{"formula": "trigonal Ti3MoAl2C2", "sg": "No. 156", "xc": "r2SCAN meta-GGA", "density of states within about 0.2 eV of the Fermi energy [states/eV per atom]": 0.334}
{"formula": "CaSc2O4", "sg": "Cmcm", "xc": "DD-PBE0+SOC", "calculated band gap Eg [eV]": 5.12}
{"formula": "2H-tin disulfide", "xc": "r2SCAN+D3(BJ)", "calculated band gap Eg [eV]": 1.75, "measured": "band gap = 2.28 eV (single crystal, p-type, halogen-free vapor transport, 5% excess sulfur)"}
{"formula": "Ge6S5Te", "sg": "C2/m", "xc": "r2SCAN meta-GGA", "volume [A^3/atom]": 21.4}
{"formula": "monoclinic TiNbSe4", "sg": "No. 10", "case": "-1% biaxial strain in the (001) plane", "xc": "r2SCAN+D3(BJ)", "remark": "without LO-TO splitting", "top zone-centre optical mode [cm⁻¹]": 320}
{"formula": "monoclinic CaGa2S2Te2", "sg": "No. 5", "xc": "PET-OMAD-S+D3(BJ) (machine-learned potential)", "formation energy [eV/atom]": -0.88}
{"formula": "tetragonal SrZrPt2", "sg": "No. 123", "xc": "DFT-LDA", "density of states within about 0.2 eV of the Fermi energy [states/eV per atom]": 0.540, "mean Fermi speed [10⁵ m/s]": 4.847}
{"formula": "tetragonal CaHN", "sg": "No. 107", "xc": "OFR2", "volume [A^3/atom]": 11.5}
{"formula": "MoNi5", "sg": "Cmmm", "case": "at 8 GPa", "xc": "DFT-LDA", "volume [A^3/atom]": 10.5}
{"formula": "Ti3Sn", "sg": "Pmmn", "case": "on the lattice of Ti3Al", "xc": "HSE06 hybrid DFT", "calculated band gap Eg [eV]": 0.00}
{"formula": "AuAgF6", "sg": "P312", "xc": "DFT (PBEsol)", "VRH shear modulus G [GPa]": 13.46, "Young's modulus (Voigt–Reuss–Hill average) [GPa]": 36.28, "c11 [GPa]": 46.83, "c12 [GPa]": 27.43, "c13 [GPa]": 39.80}
{"formula": "monoclinic ScYTa2O8", "sg": "No. 3", "xc": "MACE-MPA-0+D3(BJ) (machine-learned potential)", "lowest zone-center optical phonon frequency (negative if imaginary) [cm⁻¹]": 86.86}
{"formula": "rhombohedral As2S2Te", "sg": "No. 160", "xc": "r2SCAN+rVV10", "formation energy [eV/atom]": -0.08}
{"formula": "Bi2Te3-type indium(III) telluride", "sg": "No. 166", "xc": "HSE06+D3(BJ)", "calculated band gap Eg [eV]": 0.00, "measured": "In2Te3 (α, F-43m): band gap = 1.2 eV (0 K)"}
{"formula": "tetragonal TiZn2Si", "sg": "No. 123", "case": "+1% biaxial strain in the (001) plane", "xc": "r2SCAN meta-GGA", "a-axis lattice constant [Å]": 3.795, "cell parameter along the c axis [Å]": 3.948, "crystallographic density Dx [g cm⁻³]": 6.036, "mean nearest-neighbour distance [Å]": 2.684, "smallest first-neighbour distance of silicon [Å]": 2.684, "longest Si–neighbour distance in the first coordination sphere [Å]": 2.738}
{"formula": "hexagonal Ti3Rh2CoAl3", "sg": "No. 189", "xc": "mBEEF", "density of states within about 0.2 eV of the Fermi energy [states/eV per atom]": 0.511, "spin polarization ratio near the Fermi energy [%]": 11.12, "maximum atom-resolved spin moment [μB]": 0.685}